According to ωB97X-D3(BJ) (ωB97X-V for some structures), the gas-phase reaction MoOCl4 + Si(CH3)(OSiH3)3 → Mo(OSi(OSiH3)3)(CH3)Cl4 (second reactant: a molecular model of a methyl; surface modeled: a low-k organosilicate) has an activation entropy at 298 K and 1 bar (from separated reactants, singlet path) of -199.8 J/(mol K) and a zero-point contribution to the activation enthalpy (from separated reactants, singlet path) of 0.3 kJ/mol.